monoclinic HfO2 (P2_1/c), Pb-for-Hf substitution, spin state with total moment 1 μB for defect charge -1 and 0 μB for defect charge -2 by r2SCAN meta-GGA (remark: one charge is never the lowest (negative U); such barriers missed their lab check, and real ones can be far lower) => classical electron capture barrier at charge -1 from the configuration coordinate diagram 0.43 eV, nonradiative electron capture barrier in the Marcus approximation, charge state -1 before capture 0.44 eV
wurtzite GaN (P6_3mc), As-for-Ga substitution, spin state with total moment 0 μB for defect charge +2 and 1 μB for defect charge +1 by HISS (remark: one charge is never the lowest (negative U); such barriers missed their lab check, and real ones can be far lower) => classical barrier to hole trapping by the defect in charge state +1, from configuration-coordinate curves 0.39 eV
InGaZnO4 (P2/m), P-for-O substitution, ordered cation arrangement, at the O site with 2 Ga and 2 Zn nearest neighbours, mean distance 2.03 Å, net magnetization 1 μB in charge state 0 and 0 μB in charge state -1, metastable structure in charge state -1 by HSE06 hybrid DFT (remark: one charge is never the lowest (negative U); such barriers missed their lab check, and real ones can be far lower) => classical electron capture barrier at charge 0 from the configuration coordinate diagram 0.06 eV, nonradiative electron capture barrier in the Marcus approximation, charge state 0 before capture 0.06 eV, classical barrier to hole trapping by the defect in charge state -1, from configuration-coordinate curves 0.94 eV, Marcus barrier for valence-band hole capture by the -1 charge state 0.63 eV
c-Si, interstitial B atom, spin state with total moment 1 μB for defect charge 0 and 0 μB for defect charge -1 by HISS (remark: one charge is never the lowest (negative U); from an extrapolated curve; such barriers missed their lab check, and real ones can be far lower) => classical barrier to hole trapping by the defect in charge state -1, from configuration-coordinate curves 0.64 eV